Ag2In in Cmcm, #63 by r2SCAN → formation energy -0.05 eV/atom